Calculated properties

## Hf₄N₅ (space group I4/m), point defect C(N) (4-fold site), 1/20 substitution
BEEF-vdW results
remark: doubtful: it includes the strain energy of another functional's geometry
energy of substitution: 2.44 eV